DFT results

## Ag2Cu3NiSn2 (space group Pm, No. 6), (001) biaxial strain, ε = -2.4%
DFT-PBE results
N(E) within ~0.2 eV of EF: 0.335 states/eV per atom
E(ε) − E(0): 6.426 meV per atom
mean biaxial stress (tension positive): -2.368 GPa

## TiVO4 (space group I-4m2, No. 119)
DFT-PBE results
N(E) within ~0.2 eV of EF: 0.550 states/eV per atom
spin polarization near the Fermi level: 95.37 %
maximum site-projected spin moment: 0.976 Bohr magnetons

## Al2Sn (space group I4/mmm)
DFT (LDA) results
remark: doubtful
N(E) within ~0.2 eV of EF: 0.435 states/eV per atom
⟨vF⟩: 12.26 10⁵ m/s

## CoSbO4 (space group I-4m2), -0.8% biaxial strain in the (100) plane
DFT-PBEsol results
N(E) within ~0.2 eV of EF: 0.364 states/eV per atom
spin polarization near the Fermi level: -54.35 %
E(ε) − E(0): 1.527 meV per atom
mean biaxial stress (tension positive): -2.646 GPa